DFT results

Ti2Co3Al (Cmmm) by rSCAN -> net moment 0.33 μB/atom
In4NSb3 (P3m1) by DFT (r2SCAN) -> density of states within about 0.2 eV of the Fermi level 0.164 states/eV per atom
ordered Zr0.5Ti1.5N (Imma), at p = 8 GPa by DFT (r2SCAN) -> density of states within about 0.4 eV of the Fermi level 0.470 states/eV per atom
BaCaAs2 (P-6m2), -1% uniaxial strain along [1-100] by DFT (r2SCAN) (remark: without LO-TO splitting) -> top optical phonon 229 cm-1
GaBP2 (P-4m2), uniaxial strain ε = +0.8% along [100] by evGW@r²SCAN -> calculated smallest direct gap 1.665 eV
NiPtAu2 (P2/m) by DFT (r2SCAN) -> density of states within about 0.4 eV of the Fermi level 0.650 states/eV per atom, spin polarisation near the Fermi level -49.97 %, highest zone-centre vibration of the computed cell 200.2 cm⁻¹, largest spin moment on one atom 0.990 μB, energy of mixing from PtAu and NiAu in the R-3m structure -21.50 meV/atom
WTiSi2 (P4mm) by DFT (PBEsol) -> elastic Debye temperature 520.6 K
Au2CdI4 (P-42m) by PET-OMat-S (machine-learned potential) -> bulk modulus 15 GPa
Mn3Co (Pm-3m) by PBEsol+SOC (remark: doubtful) -> density of states within about 0.4 eV of the Fermi level 1.396 states/eV per atom
MnPt8 (I4/mmm), +4.5% shear, axes [100] and [001] by DFT (r2SCAN) -> density of states within about 0.2 eV of the Fermi level 0.956 states/eV per atom, spin polarisation near the Fermi level 14.83 %, largest spin moment on one atom 4.113 μB, energy relative to the unstrained cell 10.46 meV/atom, shear stress 4.893 GPa
Mn2CoIn (F-43m), -1.5% equibiaxial strain in (111), other strain components zero by optPBE-vdW (remark: not the ground state) -> density of states within about 0.2 eV of the Fermi level 0.879 states/eV per atom, mean Fermi velocity 2.641 10⁵ m/s, spin polarisation near the Fermi level -41.59 %, largest spin moment on one atom 3.344 μB, energy relative to the unstrained cell 6.465 meV/atom, mean in-plane stress, positive in tension -4.311 GPa
ordered MgTe0.75Se0.25 (Pm-3m) by PBEsol0 (remark: doubtful: it includes the strain energy of another functional's geometry) -> energy of mixing from MgSe and MgTe in the Fm-3m structure 40.61 meV/atom
Ca2Ga2Se5 (P-3m1) by PET-MAD-S 1.6+D3(BJ) (machine-learned potential) -> lowest optical phonon at the zone centre (negative if imaginary) 33.26 cm⁻¹
A15 V3Pb (Pm-3n) by HISS -> calculated band gap 0.00 eV; vs lab value: band gap = 0 eV (A15, a metal, no gap)
BaSrAuAs (F-43m) by DFT (PBEsol) (remark: without LO-TO splitting) -> top optical phonon 114 cm-1
AgIrCuAl3 (P2/m) by DFT (r2SCAN) -> volume 17.0 Å³/atom
ordered AlP0.8As0.2 (I-4), at p = 0.5 GPa by GFN1-xTB (tight binding) -> volume 21.3 Å³/atom
W2AuPd3 (Pmm2), uniaxial strain ε = +2.4% along [001] by HSE03 (remark: without LO-TO splitting) -> top optical phonon 212 cm-1
ordered Ti3In0.5Ga0.5 (P-6m2) by DFT-LDA -> energy of formation -0.27 eV/atom
Ti6MoWCo4 (I4/mmm) by SevenNet-0 (machine-learned potential) -> shear modulus (Hill average) 14.25 GPa, Young's modulus (Hill average) 41.61 GPa, highest zone-centre vibration of the computed cell 230.6 cm⁻¹, energy of mixing from Ti3WCo2 and Ti3MoCo2 in the P4/mmm structure -4.051 meV/atom, Poisson's ratio (Hill average) 0.460, longitudinal speed of sound in a polycrystal 4.925 km/s
ordered Mg0.25Zn0.75O (I-42m), uniaxial [100] strain of +1%, laterally clamped by rigid-ion Morse (force field) -> energy relative to the unstrained cell 0.591 meV/atom, uniaxial stress, positive in tension 1.605 GPa
CaSc2AlO (P4/mmm) by SCAN+rVV10 -> density of states within about 0.2 eV of the Fermi level 0.501 states/eV per atom
GaAlO3 (R3c) by DFT-LDA -> energy of formation -2.84 eV/atom
Ag2RhCu (P4mm) by DFT (r2SCAN) -> density 10.62 g/cm³, mean distance to the nearest neighbour 2.655 Å, lattice constant a 2.787 Å, lattice constant c 7.694 Å, mean distance from the Ag site to its 12 nearest neighbours 2.827 Å
ScPt6In (P4/mmm) by DFT (r2SCAN) -> energy of formation -0.80 eV/atom
AgTlGeF6 (P312), -1.5% isotropic strain within the (0001) plane by DFT (r2SCAN) -> volume 17.8 Å³/atom
K2B2ZrO6 (R-3m) by hybrid DFT (HSE06) -> calculated smallest direct gap 5.350 eV
InGa2Sb3 (C2/m) by DFT (r2SCAN) (remark: without LO-TO splitting) -> top optical phonon 235 cm-1
PbMgSSe (C2/m) by PET-OMat-S (machine-learned potential) -> volume 28.7 Å³/atom
HfCuIn (Immm) by DFT (PBEsol) -> volume 17.9 Å³/atom
V5RuSi2 (P-4m2), fixed V5RuGe2 cell by DFT (r2SCAN) -> mean distance to the nearest neighbour 2.419 Å, mean distance from the Si site to its 12 nearest neighbours 2.640 Å
Mo2RhCo (Pmmm) by DFT (PBEsol) -> density of states within about 0.2 eV of the Fermi level 0.616 states/eV per atom, mean Fermi velocity 4.948 10⁵ m/s, shear modulus (Hill average) 135.7 GPa, Young's modulus (Hill average) 352.1 GPa, Poisson's ratio (Hill average) 0.297, longitudinal speed of sound in a polycrystal 6.557 km/s